Calculated properties

PBE0-D3(BJ)//ωB97X-D3(BJ) run on dissociative electron capture by gaseous BBr₂I to give BBrI + Br⁻ (remark: not checked against measurements) finished: thermochemical threshold at 0 K = 0.90 eV
B2GP-PLYP-D3(BJ)//ωB97X-D3(BJ) run on gas-phase ion-pair formation e⁻ + FeCpH(CO)2 → FeCpH(CO)⁻ + CO⁺ + e⁻ (remark: not checked against measurements; spin-contaminated) finished: thermochemical threshold at 0 K = 15.12 eV
B2GP-PLYP-D3(BJ)//ωB97X-D3(BJ) run on dissociative electron capture by gaseous C₆F₁₂O to give CF₃CFC(O)CF(CF₃)₂ + F⁻, parent molecule: perfluoro(2-methyl-3-pentanone) (remark: not checked against measurements) finished: thermochemical threshold at 0 K = 1.15 eV
CCSD(T)//ωB97X-D3(BJ) run on the gas-phase dissociative electron attachment e⁻ + SiH2F2 → SiH2F + F⁻ (remark: not checked against measurements) finished: thermochemical threshold at 0 K = 3.51 eV